Computed values

Compound	System	Method	Remark	Result
β-Si3N4(0001) with 6.0 × 10¹⁴ cm⁻² OH and 6.0 × 10¹⁴ cm⁻² NH	tetrakis(tert-butoxo)hafnium adsorbed, 1.50 nm² supercell	HSE06-D3(BJ)//r2SCAN+rVV10	not checked against measurements; the slab has a lower form	molecular adsorption energy (negative if bound) -1.08 eV
rutile TiO2	(001) film strained 25% of the way to the lattice of RhO2, space group P42/mnm, the ideal rutile cell's axes a ≤ b	LDA	not checked against measurements	lattice constant a 4.521 Å; lattice constant b 4.521 Å; lattice constant c 2.933 Å; volume per formula unit 29.97 Å³
glassy SiO_x at x = 1.75 (Si40O70 structural model)	one H2 molecule, at one supercell's bottleneck, ringed by 7 Si and 5 O atoms and centred 1.91 Å from the nearest atom of the empty host, with a closest H–O contact of 2.19 Å	r2SCAN on r2SCAN+rVV10 geometries	not checked against measurements; the glass is a bond-switching model	barrier to permeation (highest point of the easiest path through the glass, relative to the free gas) 0.64 eV; barrier to diffusion (highest point of the easiest path through the glass, relative to the lowest site) 0.69 eV
surface reaction RuH2(PF3)2_ads → RuH2(PF3)_ads + PF3_ads over Ru(0001)	-	harmonic transition-state theory on optB88-vdW//rev-vdW-DF2	the same calculation in rev-vdW-DF2 missed its lab check on barriers; a ligand is bound by another atom than usual; an earlier saddle may be higher	log10 of the forward rate constant in s⁻¹ (200 °C) 8.3; log10 of the forward rate constant in s⁻¹ (300 °C) 9.1; log10 of the forward rate constant in s⁻¹ (400 °C) 9.7